Simulation summary

- Li4Mn2P3 (Imm2): r²SCAN formation enthalpy -0.70 eV atom⁻¹
- TlBa₃O (Pm3̄m): GGA-PBE formation enthalpy -1.21 eV atom⁻¹
- HgMgSiTe₄ (I4̄): HSE computed lowest direct bandgap 1.46 eV
- Ag₆NaO₈ (Fm3̄m): r²SCAN mass per unit volume 5.61 g/cc, formation energy with respect to competing phases 62 meV/atom, cohesive energy 3.01 eV atom⁻¹, DOS at EF 0.48 per eV per atom